Simulation summary

## Sc2PBi (P63/mmc)
PET-OMat-S (machine-learned potential) results
C44: 50.53 GPa
ν_VRH: 0.317
isotropic aggregate V_P: 4.329 km s⁻¹
polycrystalline shear wave velocity: 2.241 km s⁻¹
θ_D from the mean sound velocity: 264.4 K

## RuCo2CuAl4 (R-3m)
MACE-MPA-0 (machine-learned potential) results
C44: 65.56 GPa
ν_VRH: 0.304
isotropic aggregate V_P: 6.486 km s⁻¹
polycrystalline shear wave velocity: 3.440 km s⁻¹
θ_D from the mean sound velocity: 493.5 K